Calculated properties

We ran MACE-MPA-0 (machine-learned potential) on monoclinic Mg2Y2MnS6 (C2/m, monoclinic) and found that its average volume per atom is 21.3 A^3/atom.

When Sr5Cd (P4/mmm) is calculated with HSE06 hybrid DFT, the D(E) averaged from about 0.2 eV below to about 0.2 eV above E_F is 1.039 states/eV per atom.

We ran GGA-PBEsol on monoclinic Mg2MoN3 (C2/c, monoclinic) and found that its formation energy is -0.82 eV/atom.

We ran DFT-LDA on monoclinic HfTaS2Se2 (C2/m, monoclinic) and found that its D(E) averaged from about 0.2 eV below to about 0.2 eV above E_F is 0.372 states/eV per atom.

When Ir3B2 (Imma) (-1.5% uniaxial strain along [001], other dimensions held) is calculated with DFT-LDA, the calculated bandgap is 0.00 eV.

When rhombohedral perovskite BiAlO3 (+1.2% uniaxial strain along [11-20]) is calculated with GGA-PBEsol, the effective mass of electrons is 0.39 m0.

When monoclinic Sc3AsS3 (Cm, monoclinic) is calculated with GGA-PBEsol, the k at 193 nm is 1.262.

We ran DFT-LDA on tetragonal Ta2AuAl (I4/mmm, tetragonal) and found that its formation energy is -0.28 eV/atom.

We ran HSE06 hybrid DFT on tetragonal Fr2NiH4 (I4/mmm, tetragonal) (at 3 GPa) (remark: doubtful) and found that its harmonic mean of the directional hole effective masses is 7.113 m0.

When orthorhombic TiVPt14 (Imm2, orthorhombic) is calculated with PBEsol+DMFT, the largest persistent d-electron local moment in the paramagnet is 0.766 μB, the maximum instantaneous local moment of a d shell is 2.035 μB and the quasiparticle mass enhancement factor m*/m_b is 1.093.

We ran HSE06 hybrid DFT on orthorhombic ordered Sc0.25Al0.75N (Amm2, orthorhombic) (Amm2 order) and found that its 50th-percentile optical transition energy is 9.061 eV.

We ran SOGGA11 on tetragonal GdMnRuGe2 (I-4m2, tetragonal) and found that its net magnetization is 0.87 Bohr magnetons per atom.

We ran PBEsol+DMFT on tetragonal Ti3PtAu2 (P4/mmm, tetragonal) (on the lattice of Sc3PtAu2) and found that its largest persistent d-electron local moment in the paramagnet is 0.842 μB, its maximum instantaneous local moment of a d shell is 1.819 μB and its quasiparticle mass enhancement factor m*/m_b is 1.549.

When tetragonal Nb3MoRu2 (P4/mmm, tetragonal) (-0.75% uniaxial strain along [001]) is calculated with MS0, the average volume per atom is 15.9 A^3/atom.

We ran GGA-PBEsol on CoPt4 (I4/mmm) (spins alternating (001) planes) and found that its average volume per atom is 14.2 A^3/atom.

When trigonal Fe6CN2 (P-31m, trigonal) (at 5 GPa) is calculated with GGA-PBEsol, the cell parameter a is 4.644 Å, the cell parameter along the c axis is 4.281 Å, the density ρ is 7.788 g/cc, the ⟨d_NN⟩ is 1.880 Å, the minimum first-shell distance around N is 1.879 Å and the maximum first-shell bond length around nitrogen is 1.879 Å.

We ran GGA-PBEsol on trigonal ordered Cs1.5Na1.5Bi (P3m1, trigonal) and found that its average volume per atom is 43.6 A^3/atom.

When tetragonal ZrSnS4 (P-4m2, tetragonal) is calculated with PET-OMat-S (machine-learned potential), the average volume per atom is 24.2 A^3/atom.

We ran r2SCAN meta-GGA on Zn4S3Se (P3m1) (remark: doubtful: it includes the strain energy of another functional's geometry) and found that its formation energy is -0.94 eV/atom.

When rhombohedral Zr5W2 (R-3m, rhombohedral) is calculated with r2SCAN+D3(BJ)-ATM+SOC (remark: doubtful: the cells may differ in a second way, such as a distortion that only some of them made, so their differences needn't come from the stated change), the D(E) averaged from about 0.2 eV below to about 0.2 eV above E_F is 1.142 states/eV per atom.

We ran GGA-PBEsol on triclinic Al3AuO6 (P-1, triclinic) and found that its calculated bandgap is 1.66 eV.

We ran rVV10 on triclinic C23H11F5Se2S2 (P-1, triclinic) and found that its bulk modulus B_0 is 13 GPa.

We ran SevenNet-0 (machine-learned potential) on triclinic CuAgAl2Te4 (P1, triclinic) (+2% biaxial strain in the (001) plane) and found that its average volume per atom is 30.5 A^3/atom.

We ran r2SCAN meta-GGA on tetragonal ordered Ta0.1Nb0.9 (P4/mmm, tetragonal) and found that its calculated bandgap is 0.00 eV.

We ran r2SCAN+rVV10 on hexagonal Nb3Ni2 (P63/mmc, hexagonal) (+2.25% shear strain between [11-20] and [0001]) and found that its D(E) averaged from about 0.2 eV below to about 0.2 eV above E_F is 1.102 states/eV per atom, its energy relative to the unstrained structure is 1.967 meV per atom and its τ_shear is 1.686 GPa.

When monoclinic ordered In0.5Al0.5Bi (Cm, monoclinic) is calculated with GGA-PBEsol, the ΔE vs. I-42d order is 11.16 meV per atom.

We ran mBEEF on tetragonal CaIn2Sb (P4/mmm, tetragonal) (at 1.5 GPa) and found that its average volume per atom is 25.9 A^3/atom.

We ran MACE-MPA-0+D3(BJ) (machine-learned potential) on Zn4SSe2Te (P-4m2) and found that its Voigt–Reuss–Hill shear modulus is 22.07 GPa, its Hill-averaged Young's modulus is 59.01 GPa, its elastic stiffness coefficient c11 is 98.98 GPa, its elastic stiffness coefficient c12 is 29.82 GPa, its elastic stiffness coefficient c13 is 52.90 GPa and its elastic stiffness coefficient c33 is 74.81 GPa.

We ran GGA-PBEsol on Ti2Mo5Co (Pmmm) (+2% uniaxial strain along [100]) and found that its D(E) averaged from about 0.2 eV below to about 0.2 eV above E_F is 0.789 states/eV per atom, its spin polarization around the Fermi energy is 9.48 %, its largest local magnetic moment (spin contribution) is 0.864 μB, its energy relative to the unstrained structure is 4.963 meV per atom and its uniaxial normal stress (compression negative) is 5.263 GPa.

We ran GGA-PBEsol on tetragonal SrVNiAs2 (I-4m2, tetragonal) and found that its D(E) averaged from about 0.2 eV below to about 0.2 eV above E_F is 0.493 states/eV per atom, its spin polarization around the Fermi energy is 62.93 % and its largest local magnetic moment (spin contribution) is 1.089 μB.

When YbRuSe3 (Pnma) is calculated with r2SCAN meta-GGA (remark: doubtful), the formation energy is -0.99 eV/atom.

When monoclinic Cl (P21/c, monoclinic) is calculated with SevenNet-l3i5+D3(BJ) (machine-learned potential) (remark: doubtful: it relaxed to a cell whose proportions differ from the given one's by over 8%), the bulk modulus B_0 is 6 GPa. In the lab, Cl2 (solid, Cmce) shows a bulk modulus of 14.2 GPa.